DFT results

We ran r2SCAN on the (11-20) surface of trigonal Pb3SSe2 [P-3m1] (t_film = 8.5 Å) and found that its specific surface energy is 0.30 J/m^2.

When the (110) surface of ScZrZn2 [Fm-3m] (9.3 Å film) is calculated with r2SCAN, the specific surface energy is 1.58 J/m^2.

We ran PET-OMAD-S (machine-learned potential) on the (0 0 1) surface of orthorhombic Mg2InBi [Pmmn] (t_film = 10.5 Å) and found that its specific surface energy is 0.39 J/m^2.

We ran HSE06 on the (1 1 0) surface of cubic HfFePtAl [F-43m] (t_film = 4.4 Å) (remark: doubtful: it includes the strain energy of another functional's geometry) and found that its specific surface energy is 1.49 J/m^2.

When the (1 1 0) surface of tetragonal Ga2SiS [I-42d] (t_film = 11.7 Å) is calculated with r²SCAN+D3(BJ)-ATM, the specific surface energy is 0.86 J/m^2.

We ran BLYP+U on the (0 0 1) surface of cubic NdP (neodymium phosphide) [Fm-3m] (t_film = 8.7 Å) (remark: doubtful: it includes the strain energy of another functional's geometry) and found that its specific surface energy is 1.66 J/m^2.

When the (001) surface of Mg8Rh2Au [C2/m] (12.4 Å film) is calculated with r2SCAN, the specific surface energy is 1.19 J/m^2.

When the (1 0 0) surface of orthorhombic Pb2SeTe [Pmmn] (t_film = 13.3 Å) is calculated with r2SCAN (remark: doubtful), the specific surface energy is 0.26 J/m^2.

We ran PBEsol on the (110) surface of NiCuZnAl [F-43m] (4.1 Å film) and found that its specific surface energy is 1.55 J/m^2.

When the (110) surface of ScAuZnAl [F-43m] (4.5 Å film) is calculated with PET-MAD-S 1.6 (machine-learned potential), the specific surface energy is 1.14 J/m^2.

We ran SevenNet-l3i5 (machine-learned potential) on the (10-11) surface of rhombohedral Co4Pd [R-3m] (t_film = 4.4 Å) and found that its specific surface energy is 2.06 J/m^2.

When the (1 0 0) surface of monoclinic Al5P3As2 [C2] (t_film = 17.6 Å) is calculated with LDA (remark: doubtful: it includes the strain energy of another functional's geometry), the specific surface energy is 1.56 J/m^2.

We ran EAM (force field) on the (0 1 0) surface of orthorhombic TiCoAl4 [Amm2] (t_film = 3.9 Å) and found that its specific surface energy is 1.21 J/m^2.

We ran SevenNet-0 (machine-learned potential) on the (100) surface of Fe5Ir [Cmmm] (4.0 Å film) and found that its specific surface energy is 1.97 J/m^2.

We ran PBEsol on the (010) surface of SrMg5In2 [Immm] (13.0 Å film) and found that its specific surface energy is 0.68 J/m^2.

When the (1 1 0) surface of orthorhombic YbCeSe3 [Cmcm] (t_film = 3.8 Å) is calculated with PBEsol, the specific surface energy is 0.69 J/m^2.

When the (010) surface of Ta3W2Mo2 [P-1] (17.9 Å film) is calculated with PET-MAD-S 1.6 (machine-learned potential) (remark: doubtful: a label or description may not fit the structure that was computed), the specific surface energy is 3.41 J/m^2.

We ran HSE06 on the (1 1 0) surface of tetragonal GeSiC [I4_1md] (t_film = 4.7 Å) (remark: doubtful: it includes the strain energy of another functional's geometry) and found that its specific surface energy is 1.10 J/m^2.

When the (11-20) surface of trigonal HfTa3C2As2 [P3m1] (t_film = 6.6 Å) is calculated with HISS (remark: doubtful: it includes the strain energy of another functional's geometry), the specific surface energy is 2.62 J/m^2.

We ran PBEsol on the (0 0 1) surface of orthorhombic MgTi4N5 [Immm] (t_film = 14.9 Å) and found that its specific surface energy is 3.18 J/m^2.

When the (1 0 0) surface of tetragonal LaPdGeP [P4/nmm] (t_film = 6.2 Å) is calculated with HSE12s (remark: doubtful: it includes the strain energy of another functional's geometry), the specific surface energy is 1.22 J/m^2.

We ran PBEsol on the (1 1 0) surface of tetragonal RuPtNi2Al4 [P4mm] (t_film = 4.2 Å) and found that its specific surface energy is 1.90 J/m^2.

When the (10-10) surface of hexagonal Zr3Pt2AuAl3 [P-62m] (t_film = 17.7 Å) is calculated with SOGGA, the specific surface energy is 2.26 J/m^2.

We ran r²SCAN+SOC on the (100) surface of CaZrP [P4/nmm] (18.5 Å film) (remark: doubtful: it includes the strain energy of another functional's geometry) and found that its specific surface energy is 1.27 J/m^2.